First-principles data

With GGA-PBEsol, we obtain for Mg2C (Fm-3m) (+1.5% biaxial strain in the (001) plane) (remark: doubtful) a static dielectric constant of 18.1.

With r²SCAN+D3(BJ)-ATM, we obtain for delafossite ScCuO2 (R-3m, No. 166) (-2.4% uniaxial strain along [1-100]) a static dielectric constant of 12.1.

With GGA-PBEsol, we obtain for NaLaLi2Cl6 (R3, No. 146) a static dielectric constant of 9.0.

Calculations on Cs4AuCuAs2 (C2/m, No. 12) (-0.75% uniaxial strain along [100]) with GGA-PBEsol (remark: doubtful) yield a static dielectric constant of 14.1.

Calculations on RbK2LaBr6 (R3, No. 146) (-0.5% biaxial strain in the (0001) plane) with GGA-PBEsol yield a static dielectric constant of 5.6.

Calculations on NaLiCdI4 (P2/m, No. 10) with r²SCAN yield a static dielectric constant of 9.8.

Calculations on CsRb2MgBr5 (Immm) (-0.75% biaxial strain in the (100) plane) with r²SCAN yield a static dielectric constant of 6.4.

Calculations on K2NaRbAg2Bi2 (Pm, No. 6) with GGA-PBEsol (remark: doubtful) yield a static dielectric constant of 15.8.

With r²SCAN, we obtain for RbSiH2 (C2, No. 5) (+2% biaxial strain in the (100) plane, other dimensions held) a static dielectric constant of 5.7.

Calculations on Sr3Ti2SnO9 (P-3m1) (-3.6% uniaxial strain along [11-20], other dimensions held) with r²SCAN yield a static dielectric constant of 62.5.

With r²SCAN, we obtain for MgZnHgO3 (P2/m, No. 10) a static dielectric constant of 13.6.

Calculations on Cs4SiCN4 (C2/m, No. 12) with r²SCAN yield a static dielectric constant of 9.9.

With r²SCAN, we obtain for CsMg4As3 (P4/mmm, No. 123) a static dielectric constant of 12.2.

With GGA-PBEsol, we obtain for RbLi2InBr5Cl (P1, No. 1) a static dielectric constant of 7.2.

With r²SCAN, we obtain for FrICl2 (R-3m) a static dielectric constant of 7.3.

Calculations on CsRbLi2Te2 (P4mm, No. 99) with r²SCAN+D3(BJ)-ATM yield a static dielectric constant of 8.0.

Calculations on KYS2 (R-3m) with r²SCAN+D3(BJ)-ATM yield a static dielectric constant of 10.6.

Calculations on Ba3Sr4O7 (Immm, No. 71) (-1.2% uniaxial strain along [001]) with r²SCAN yield a static dielectric constant of 37.9.

Calculations on ZnCdInPN4 (Pc, No. 7) with GGA-PBEsol (remark: doubtful) yield a static dielectric constant of 11.9.

With GGA-PBEsol, we obtain for MgCdS2 (P1, No. 1) a static dielectric constant of 9.4.

With r²SCAN, we obtain for gallium nitride (R3m, No. 160) (at 7.5 GPa) a static dielectric constant of 9.4. Experiment gives GaN (wurtzite, P63mc) at ambient pressure a static permittivity of 9.

With GGA-PBEsol, we obtain for Rb4I3BrF4 (Amm2, No. 38) a static dielectric constant of 9.3.

Calculations on lutetium oxyselenide (P-3m1, No. 164) with GGA-PBEsol yield a static dielectric constant of 14.2.

Calculations on RbLiZrF6 (P312, No. 149) (on the lattice of CsLiZrF6) with r²SCAN yield a static dielectric constant of 7.0.

With GGA-PBEsol, we obtain for Cu3VSe3Te (R3m, No. 160) (remark: doubtful) a static dielectric constant of 10.3.

With GGA-PBEsol, we obtain for ZnIn2TiO6 (R3, No. 146) a static dielectric constant of 21.4.

With r²SCAN, we obtain for Sc2YAlN4 (P3m1, No. 156) a static dielectric constant of 13.5.

Calculations on Ga4AlBN6 (R3, No. 146) (+2% uniaxial strain along [0001]) with r²SCAN yield a static dielectric constant of 10.2.

With GGA-PBEsol, we obtain for Li2TiF6 (P-31m) a static dielectric constant of 10.5.

Calculations on strontium pyrotantalate (C2/m, No. 12) with GGA-PBEsol yield a static dielectric constant of 9.6.

Calculations on Na3BiS4 (I-43m) with GGA-PBEsol (remark: doubtful) yield a static dielectric constant of 18.2.

Calculations on CaMg2CdO4 (Cmmm, No. 65) with r²SCAN yield a static dielectric constant of 36.4.